## monoclinic LaAlSe2 in Cm, monoclinic, at 3 GPa
GGA-PBEsol results
remark: doubtful: the gap is so narrow that the bands may be crossed or inverted
computed band gap: 0.09 eV

## orthorhombic B4N3Sb in Amm2, orthorhombic, on the lattice of B4N3As
r²SCAN results
average nearest-neighbour interatomic distance: 1.625 Å
average Sb-site bond length (4 nearest neighbors): 1.992 Å

## rhombohedral KRhSe2 in R-3m, rhombohedral, +2% uniaxial strain along [0001]
HSE results
volume per atom: 23.0 Å^3/atom

## Na3SF in Pm-3m
GW (G0W0@r²SCAN) results
computed band gap: 4.97 eV